With r²SCAN, we obtain for cubic LaAuSn (space group F-43m) an average ion-clamped dielectric constant of 25.68.